First-principles data

crystal	system	method	remark	initial-state In 1s binding-energy shift (relative to its element's mean in the defect-free film) [eV]	initial-state In 1s binding-energy shift (relative to the same atom without the defect) [eV]
InGaZnO₄ (amorphous, low density, 5.24 g/cm³)	In atom (bonded to 4 O; to 5 O without the defect; 3.78 Å from the defect) at an O vacancy (charge 0; the missing O was bonded to 1 In, 1 Ga and 1 Zn; nearest metals Ga at 1.4 Å, Zn at 1.8 Å, In at 2.2 Å, Zn at 3.0 Å and In at 3.5 Å)	r2SCAN	not checked against measurements; a learned potential made the glass; with the core hole its sign may differ	0.21	0.19